{"formula": "Hf3Ge2", "sg": "P4/mbm, no. 127", "case": "W-on-Hf substitution (6-fold site), on 1 of 18 sublattice sites", "xc": "PBEsol", "ΔE_sub [eV]": 1.63}
{"formula": "AsTe2", "sg": "C2/m, no. 12", "case": "Cl-on-Te substitution (3-fold site), on 1 of 24 sublattice sites", "xc": "HSE06", "remark": "doubtful: the cells may differ in a second way, such as a distortion that only some of them made, so their differences needn't come from the stated change", "ΔE_sub [eV]": -1.55}
{"formula": "alpha-Ti", "case": "Ga on a lattice site, on 1 of 36 sublattice sites", "xc": "r2SCAN+SOC", "remark": "doubtful: it includes the strain energy of another functional's geometry", "ΔE_sub [eV]": -1.13}
{"formula": "ZnTi2N MAX phase", "case": "Cr-on-Zn substitution, on 1 of 8 sublattice sites", "xc": "HSE06", "ΔE_sub [eV]": 0.98}
{"formula": "NbTa", "sg": "Fd-3m, no. 227", "case": "Ti-on-Nb substitution, on 1 of 16 sublattice sites", "xc": "PBEsol", "ΔE_sub [eV]": 0.07}
{"formula": "RbCl2F", "sg": "Cm", "case": "O substituting for F, 1 in 9", "xc": "PBEsol", "ΔE_sub [eV]": 2.63}
{"formula": "AlZn2Ca4", "sg": "R-3m, no. 166", "case": "Hg-on-Al substitution, on 1 of 4 sublattice sites", "xc": "PBEsol", "ΔE_sub [eV]": -0.76}
{"formula": "Mo6Ta2Ti", "sg": "P-31m, no. 162", "case": "Ag-on-Mo substitution, on 1 of 18 sublattice sites", "xc": "TM", "remark": "doubtful: it includes the strain energy of another functional's geometry", "ΔE_sub [eV]": 2.17}
{"formula": "BeCsCl3", "sg": "C2/m, no. 12", "case": "Br-on-Cl substitution (3-fold site), on 1 of 18 sublattice sites", "xc": "r2SCAN", "ΔE_sub [eV]": 0.51}
{"formula": "Sc3AsTe", "sg": "P21/m, no. 11", "case": "Bi-on-Sc substitution (12-fold site), on 1 of 18 sublattice sites", "xc": "r2SCAN", "ΔE_sub [eV]": 0.70}
{"formula": "ZnBeGe2N4", "sg": "I-4, no. 82", "case": "Ga-on-Ge substitution (site 2 of 2), on 1 of 10 sublattice sites", "xc": "r2SCAN", "ΔE_sub [eV]": 1.15}
{"formula": "MAX-phase GaTa2C", "case": "Re-on-Ta substitution, on 1 of 16 sublattice sites", "xc": "LDA", "remark": "doubtful: it includes the strain energy of another functional's geometry", "ΔE_sub [eV]": 1.69}
{"formula": "IrNb3", "sg": "Pm-3n, no. 223", "case": "Bi-on-Nb substitution, on 1 of 24 sublattice sites", "xc": "SevenNet-l3i5 (machine-learned potential)", "ΔE_sub [eV]": 1.43}
{"formula": "Ru2B3", "sg": "P63/mmc, no. 194", "case": "Ni-on-Ru substitution, on 1 of 16 sublattice sites", "xc": "BEEF-vdW", "ΔE_sub [eV]": 1.43}
{"formula": "beta-As2Te3", "sg": "R-3m, no. 166", "case": "P-on-As substitution, on 1 of 14 sublattice sites", "xc": "r2SCAN+D3(BJ)", "ΔE_sub [eV]": 0.42}
{"formula": "1T-PtS2", "case": "Hf-on-Pt substitution, on 1 of 9 sublattice sites", "xc": "rev-vdW-DF2", "ΔE_sub [eV]": -2.90}
{"formula": "TiSn3S6Se2", "sg": "R-3m", "case": "Te substituting for Se, 1 in 4", "xc": "r2SCAN", "ΔE_sub [eV]": 0.56}
{"formula": "stannite ZnCu2GeSe4", "case": "Fe-on-Cu substitution, on 1 of 8 sublattice sites", "xc": "BEEF-vdW", "remark": "doubtful: it includes the strain energy of another functional's geometry", "ΔE_sub [eV]": 0.49}
{"formula": "IrRuZrSc", "sg": "F-43m, no. 216", "case": "W-on-Sc substitution, on 1 of 8 sublattice sites", "xc": "PBEsol", "ΔE_sub [eV]": 2.94}
{"formula": "Ba2Ga3Al", "sg": "Fmmm", "case": "La substituting for Ba (next to 4 Al and 8 Ga), 1 in 8", "xc": "r2SCAN", "ΔE_sub [eV]": -0.34}
{"formula": "Sn4InCu3Sr2", "sg": "C222, no. 21", "case": "Ca-on-Sr substitution, on 1 of 6 sublattice sites", "xc": "HSE06", "ΔE_sub [eV]": 0.27}
{"formula": "PtIrSi", "sg": "F-43m, no. 216", "case": "As-on-Si substitution, on 1 of 8 sublattice sites", "xc": "HSE06", "ΔE_sub [eV]": 1.48}
{"formula": "In2CdO4", "sg": "I41/amd, no. 141", "case": "W-on-Cd substitution, on 1 of 4 sublattice sites", "xc": "PBEsol", "remark": "doubtful", "ΔE_sub [eV]": 2.40}
{"formula": "InAl3P3As", "sg": "P1", "case": "Ge substituting for Al (site 2 of 3), 1 in 12", "xc": "MACE-MPA-0+D3(BJ) (machine-learned potential)", "ΔE_sub [eV]": 1.22}
{"formula": "RuYSi", "sg": "P4/nmm, no. 129", "case": "Ti-on-Ru substitution, on 1 of 8 sublattice sites", "xc": "PBEsol", "ΔE_sub [eV]": 1.09}
{"formula": "Sn3Pb5S4Se4", "sg": "Pmm2, no. 25", "case": "Al-on-Sn substitution (site 3 of 3), on 1 of 6 sublattice sites", "xc": "r2SCAN", "ΔE_sub [eV]": 0.12}
{"formula": "Zr2MoRh", "sg": "P4/mmm", "case": "Nb substituting for Mo, 1 in 8", "xc": "MACE-MPA-0 (machine-learned potential)", "ΔE_sub [eV]": 0.24}
{"formula": "SnRbSe2S", "sg": "P-1, no. 2", "case": "P-on-Se substitution (5-fold site), on 1 of 12 sublattice sites", "xc": "HSE06", "remark": "doubtful: it includes the strain energy of another functional's geometry", "ΔE_sub [eV]": 1.25}
{"formula": "Cu2GeTe3", "sg": "Cm", "case": "Zn substituting for Ge, 1 in 5", "xc": "MACE-MPA-0 (machine-learned potential)", "ΔE_sub [eV]": -0.57}
{"formula": "BiK2Rb", "sg": "P-6m2, no. 187", "case": "Na-on-K substitution (next to 3 Bi and 6 K), on 1 of 12 sublattice sites", "xc": "SevenNet-l3i5 (machine-learned potential)", "ΔE_sub [eV]": -0.08}
{"formula": "Na3Ba3SbBi2", "sg": "P31m, no. 157", "case": "Lu-on-Ba substitution, on 1 of 9 sublattice sites", "xc": "HSE06", "ΔE_sub [eV]": 1.79}
{"formula": "SnPd5P", "sg": "P4/mmm, no. 123", "case": "Ge-on-Sn substitution, on 1 of 4 sublattice sites", "xc": "r2SCAN", "ΔE_sub [eV]": 0.70}